DFT results

With AK13, we obtain for K4Na2Li2Te3Se [Fmm2] an electron effective mass of 0.68 m_e. Calculations on the Al-Au compound AlAu [P-6m2] (superlattice, 3/3 stacking) with r2SCAN meta-GGA yield a density of 11.03 g/cm³, a mean distance to the nearest neighbour of 2.704 Å, a lattice constant a of 2.992 Å, a lattice constant c of 13.05 Å, a mean distance from Al to its 12 nearest neighbours of 2.857 Å and a mean distance from Au to its 12 nearest neighbours of 2.915 Å. When AlAu (monoclinic B31, P21/m) is measured, the density is 10.7 g/cm³. Calculations on Sn4SiGe3 [Cm] (ε = +1% along [001], all other strain components zero) with GFN1-xTB (tight binding) yield a lowest optical phonon at the zone centre (negative if imaginary) of 21.22 cm⁻¹. Calculations on GaLi2BS4 [I-4] with PBEsol0 yield a calculated smallest direct gap of 4.588 eV.